Simulation summary

CoGaRhO4 [P4122] was studied in r²SCAN+U, where its formation energy equals -1.5 eV/atom.
CMnSc2Zn [P4/mmm] was studied in r2SCAN, where its formation energy equals -0.5 eV/atom.
Within r2SCAN, Ag5Au3Ba2 [Ibam] is found to have a formation energy of -0.4 eV/atom.
Within r2SCAN, K4Np3O12Y [Im-3m] is found to have a formation energy of -3.0 eV/atom.